crystal; space group; case; theory; remark; result
Pd3Pt2Ba8; C2/m; neutral palladium vacancy defect (site 1 of 2), 26-atom supercell; r²SCAN+SOC; -; density of states within about 0.4 eV of the Fermi level 0.577 states/eV per atom
Y2ScAlN4; C2/m; La substituting for Y, 1 in 8; rev-vdW-DF2; doubtful: the cells may differ in a second way, such as a distortion that only some of them made, so their differences needn't come from the stated change; "computed widest gap near the Fermi level 0.612 eV; computed gap between filled and empty levels 0.612 eV"